First-principles data

crystal; space group; case; theory; largest lasting moment of a d shell in the paramagnet [μB]; largest instantaneous moment of a d shell [μB]; mass enhancement of the quasiparticles
Ta4CrC4; I4/m; -; PBEsol+DMFT; 0.618; 2.088; 1.396
NdNiAl2; Cmcm; -1% uniaxial strain along [001]; PBEsol+DMFT; 0.032; 0.979; 1.041